Computed values

Compound	Symmetry	Case	Theory	Remark	Result
ordered Ba$_{0.25}$Ca$_{0.75}$Te	Cmmm, orthorhombic	-	DFT (r2SCAN)	-	theoretical lowest direct bandgap 1.913 eV
Cr$_{8}$Ru	I4/mmm, tetragonal	ε$_{biax}$ = -3% in the (001) plane	DFT (r2SCAN)	-	theoretical VBM–CBM gap 0.0 eV
GeSiC	P-3m1	-3.6% biaxial strain in the (0001) plane	r2SCAN+rVV10	-	V/N 14 Å³/atom
Hf3Te	I-4	-	DFT (PBEsol)	-	V/N 21 Å³/atom
CrMo$_{3}$	Fm$\bar{3}$m, cubic	under 5 GPa	vdW-DF2	-	V/N 15 Å³/atom
Ru4CuAl5	P4/mmm	+1.5% uniaxial strain along [100]	DFT (r2SCAN)	-	N(E) within ~0.2 eV of E$_{F}$ 0.570 states/eV per atom; elastic strain energy 1.828 meV per atom; uniaxial stress (tension positive) 3.019 GPa
ordered Ga$_{0.5}$In$_{0.5}$P$_{0.75}$As$_{0.25}$	I$\bar{4}$m2, tetragonal	-	DFT (r2SCAN)	-	theoretical VBM–CBM gap 0.8 eV
HfPd$_{2}$Cu	P4/mmm, tetragonal	-	hybrid DFT (HSE06)	-	theoretical VBM–CBM gap 0.0 eV
pseudobrookite-type Al$_{2}$TiO$_{5}$	-	-	SCAN+rVV10	-	theoretical lowest direct bandgap 3.740 eV
LaGaSbBi	C2221	-	WC	doubtful: it includes the strain energy of another functional's geometry	E$_{form}$ -0.6 eV/atom
SnPtO4	I41md	-	DFT (PBEsol)	doubtful	average ε$_{∞}$ 7.653; direction-averaged n(0) 2.766
Sc$_{2}$W$_{2}$BC$_{2}$	P1, triclinic	-	HSE03	-	N(E) within ~0.4 eV of E$_{F}$ 0.351 states/eV per atom